Computed values

NbBiBa2O6 in R-3 by the study of doping limits (r²SCAN, against HSE06's band edges) -> p-type Fermi-level pinning energy above the valence-band maximum 0.62 eV